zinc-blende GaAs (space group F-43m), palladium atom occupying a gallium lattice site, charge 0, spin 3/2, about Td symmetry, nucleus: As with 4 Ga at 2.45 to 2.46 Å, 10.12 Å from the atom with the most spin, mean of 12 alike / PBEsol on HSE06 geometries (remark: the ground state is unsure; the isotropic part lacks core polarization; in a test radical the isotropic part was over 25% off the all-electron value) / isotropic part of the ⁷⁵As hyperfine interaction: 4.46 MHz / axial component T of the As-75 hyperfine tensor (A∥ = a_iso + 2T): 0.94 MHz